Simulation summary

normal As–As bond plus one extra H atom near the interface of Al₂O₃ with As-terminated In₀.₅Ga₀.₅As(001), in the In₀.₅Ga₀.₅As layer, 1.2 Å from its lower arsenic-terminated (001) boundary with Al₂O₃ (interface 2)
functional: HISS
remark: one site in one model; shallow levels aren't counted; the passivant doesn't stay bonded at the defect; includes a wider rearrangement of the stack
stable charge state q at EF = EV (In₀.₅Ga₀.₅As): 1 e
equilibrium charge state with EF at the conduction band edge of In₀.₅Ga₀.₅As: -1 e